α-cristobalite SiO2(101) with 4.9 single silanols per nm², etch step (*O)3SiF + HF(g) + H2O(g) → (*O)2SiF2 + *OH + H2O(g) (HF breaking the Si-O back bond, with H2O as the proton's relay; biaxially strained by +2%), 1.70 nm² cell
functional: HSE06-D3(BJ)//r²SCAN+rVV10 with a CCSD(T) cluster correction
remark: not checked against measurements; a better way to the gas may need less
desorption energy of the gaseous product: 0.54 eV